DFT results

Crystal  Symmetry  Case  Functional  Remark  Isotropic ²⁹Si hyperfine coupling a [MHz]  Axial ²⁹Si hyperfine coupling b (A∥ = a + 2b) [MHz]
α-quartz SiO$_2$  P3$_2$21, trigonal  P$_{\mathrm{O}}$, charge +1, spin 1, about C1 symmetry, nucleus: Si with 3 O at 1.58 to 1.60 Å and 1 P at 2.21 Å, 2.21 Å from the atom with the most spin  HSE06 hybrid DFT  the ground state is unsure; the isotropic part lacks core polarization  -5.29  -1.98
4H-SiC  -  V$_{\mathrm{C}}$–Mg$_{\mathrm{Si}}$ center, 4H polytype, charge +1, spin 1/2, on the hexagonal site of Si and the quasi-cubic site of C, about C1 symmetry, nucleus: Si with 4 C at 1.85 to 1.89 Å, 1.85 Å from the atom with the most spin, mean of 2 alike  DD-PBE0 on HSE06 geometries  the isotropic part lacks core polarization  23.7  -1.11
diamond cubic Si  Fd-3m  Sn on Si's site next to interstitial N, charge 0, spin 1/2, about Cs symmetry, nucleus: Si with 1 N at 1.73 Å and 3 Si at 2.29 to 2.65 Å, with the most spin  r2SCAN on HSE06 geometries  sensitive to the k-mesh; the isotropic part lacks core polarization  -203  -41.3
beta-Si$_3$N$_4$  -  H$_{\mathrm{i}}$–V$_{\mathrm{N}}$ center, charge -1, spin 1/2, on the N site with 3 Si at a mean 1.74 Å, about C1 symmetry, nucleus: Si with 1 H at 1.71 Å and 3 N at 1.77 to 1.81 Å, 2.93 Å from the atom with the most spin  r2SCAN on HSE06 geometries  this charge is never the stable one; the isotropic part lacks core polarization  -444  -21.2
sinoite (Si$_2$N$_2$O)  -  V$_{\mathrm{Si}}$, charge -3, spin 1/2, about C1 symmetry, nucleus: Si with 2 O at 1.67 Å and 2 N at 1.67 to 1.74 Å, part of the defect, 1.67 Å from the atom with the most spin  r2SCAN on HSE06 geometries  the isotropic part lacks core polarization  29.1  -2.20
zinc-blende SiGe  F-43m  C on Si's site next to a vacancy of Si, an ordered alloy, charge +1, spin 1/2, about Cs symmetry, nucleus: Si with 4 Ge at 2.39 to 2.44 Å, 5.63 Å from the atom with the most spin  DD-PBE0 on HSE06 geometries  sensitive to the k-mesh; the isotropic part lacks core polarization  -14.1  -2.59